Calculated properties

Calculations on a surface Ru atom (bonded to 9 Ru, and to Br of the adsorbate; 1.2 Å below the adsorbate-free surface's top heavy atom) beside reacted Br2 (split into 2 × Br (on Ru)) on Ru(0001) with a quarter monolayer of atomic oxygen adsorbed at hcp hollows in a (2×2) arrangement (at a coverage of 0.99/nm²) with r2SCAN+rVV10 (remark: other products may be lower) yield a lower end of the Ru–Ru bond-length range of 2.56 Å, a length of the longest ruthenium–ruthenium bond of 2.74 Å and a Ru–Br bond length to the adsorbate of 2.58 Å.